Compound & Space group & Theory & Remark & Enthalpy of mixing ΔH$_{mix}$ from the Cmc21 end members Sr$_{2}$ZnAsBi and Sr$_{2}$ZnSbBi [meV/atom] \\
\hline
Sr$_{4}$Zn$_{2}$SbAsBi$_{2}$ & Cm & r2SCAN+D3(BJ) & doubtful: it includes the strain energy of another functional's geometry & 7.097 \\